DFT results

DFT (LDA) predicts that the (101) surface of U3Si [I4/mcm] (7.3 Å film) has a DOS near E$_{F}$ (about ±0.2 eV) of 3.044 states/eV per atom.
optPBE-vdW predicts that the Ge$_{3}$Si$_{6}$C (11$\bar{2}$0) surface [#160] (7.5 Å thick film) (remark: doubtful: the cells may differ in a second way, such as a distortion that only some of them made, so their differences needn't come from the stated change) has a DOS near E$_{F}$ (about ±0.2 eV) of 0.215 states/eV per atom.